Computed values

Formula; Space group; Case; Method; Remark; Formation energy from the elements [eV per atom]; measured
GaTiSc2C; P4/mmm, tetragonal; -; DFT-LDA; doubtful: it includes the strain energy of another functional's geometry; -0.68; -
SnLi2GeSeS3; Cm, monoclinic; -; SevenNet-l3i5 (machine-learned potential); -; -0.75; -
KCuO; I4/mmm; -; DFT-LDA; doubtful: it includes the strain energy of another functional's geometry; -1.15; -
InRh4TiMg2; P4/mmm, tetragonal; -; HSE06 hybrid DFT; doubtful: it includes the strain energy of another functional's geometry; -0.88; -
HfO2; Pa-3, cubic; -; HSE06 hybrid DFT; -; -3.49; HfO2 (phase not stated): formation enthalpy -1147.7 kJ/mol
Pb4Sn5Si; R3m, rhombohedral; -; MACE-MPA-0 (machine-learned potential); -; 0.19; -
Sr2Ge4Sb3As; Cm, monoclinic; -; HSE06 hybrid DFT; -; -0.33; -
AlNi2Co; R-3m, rhombohedral; -; DFT (PBEsol); -; -0.11; -
spinel Hf3N4; -; -; r2SCAN meta-GGA; -; -1.86; -
Al4CdAs4S; R3m, rhombohedral; -; DFT (PBEsol); -; -0.49; -
Sc2P; P4/nmm, tetragonal; -; BEEF-vdW; -; -1.03; -
KGeO6I; P312, trigonal; -; LAK; -; -1.28; -
La2RuP; Amm2; -; DFT (PBEsol); -; -0.82; -
LaGeAl3; I4mm; -; r2SCAN meta-GGA; -; -0.43; -
YLaH4; P4/mmm, tetragonal; (1+1) SL; r2SCAN meta-GGA; -; -0.76; -
Al3NPAs; P3m1, trigonal; -; MACE-MPA-0 (machine-learned potential); -; -0.57; -